At the HSE06 level, vacancy-assisted diffusion of substitutional Y on Al sites in θ-Al2O3 (path: the lowest for long-range travel along one line, charge -3) (remark: a rival form or path lies close; not checked against measurements) shows a lowest principal value of the migration dipole tensor, P_saddle − ⟨P_ground⟩ with the ground state averaged over its orientations (positive when it dilates the lattice) of -15.1 eV, an intermediate principal component of the activation elastic dipole, saddle point minus orientation-averaged ground state (positive if it expands the crystal) of 9.4 eV and a largest principal value of the saddle-point elastic dipole tensor relative to the orientationally averaged ground-state dipole tensor (positive for lattice expansion) of 24.0 eV. At the PBEsol level, Ga_i migration in cubic CaF2 (path: the lowest for long-range travel, charge +3) (remark: depends on the cell's size; not checked against measurements) shows a lowest principal value of the migration dipole tensor, P_saddle − ⟨P_ground⟩ with the ground state averaged over its orientations (positive when it dilates the lattice) of 0.9 eV, an intermediate principal component of the activation elastic dipole, saddle point minus orientation-averaged ground state (positive if it expands the crystal) of 3.1 eV and a largest principal value of the saddle-point elastic dipole tensor relative to the orientationally averaged ground-state dipole tensor (positive for lattice expansion) of 19.5 eV. According to HSE06, vacancy-assisted diffusion of substitutional Ti on B sites in zinc-blende BN (path: the lowest for long-range travel, charge -2) (remark: not checked against measurements) has a lowest principal value of the migration dipole tensor, P_saddle − ⟨P_ground⟩ with the ground state averaged over its orientations (positive when it dilates the lattice) of -20.3 eV, an intermediate principal component of the activation elastic dipole, saddle point minus orientation-averaged ground state (positive if it expands the crystal) of 2.9 eV and a largest principal value of the saddle-point elastic dipole tensor relative to the orientationally averaged ground-state dipole tensor (positive for lattice expansion) of 22.7 eV. At the r2SCAN level, Ni_i migration in bromellite (BeO) (path: the lowest for long-range travel within one plane, charge 0) (remark: a rival form or path lies close; not checked against measurements) shows a lowest principal value of the migration dipole tensor, P_saddle − ⟨P_ground⟩ with the ground state averaged over its orientations (positive when it dilates the lattice) of -7.0 eV, an intermediate principal component of the activation elastic dipole, saddle point minus orientation-averaged ground state (positive if it expands the crystal) of -0.8 eV and a largest principal value of the saddle-point elastic dipole tensor relative to the orientationally averaged ground-state dipole tensor (positive for lattice expansion) of 8.3 eV. At the HSE06 level, vacancy-assisted diffusion of substitutional C on O sites in quartz-type GeO2 (path: the lowest for long-range travel along one line, charge -2) (remark: a rival form or path lies close; not checked against measurements) shows a lowest principal value of the migration dipole tensor, P_saddle − ⟨P_ground⟩ with the ground state averaged over its orientations (positive when it dilates the lattice) of -9.0 eV, an intermediate principal component of the activation elastic dipole, saddle point minus orientation-averaged ground state (positive if it expands the crystal) of 3.6 eV and a largest principal value of the saddle-point elastic dipole tensor relative to the orientationally averaged ground-state dipole tensor (positive for lattice expansion) of 9.8 eV. According to PBEsol, Mn_i migration in cubic BAs (space group F-43m, no. 216) (path: the lowest for long-range travel, charge +1) (remark: not checked against measurements) has a lowest principal value of the migration dipole tensor, P_saddle − ⟨P_ground⟩ with the ground state averaged over its orientations (positive when it dilates the lattice) of -2.0 eV, an intermediate principal component of the activation elastic dipole, saddle point minus orientation-averaged ground state (positive if it expands the crystal) of 4.8 eV and a largest principal value of the saddle-point elastic dipole tensor relative to the orientationally averaged ground-state dipole tensor (positive for lattice expansion) of 12.8 eV.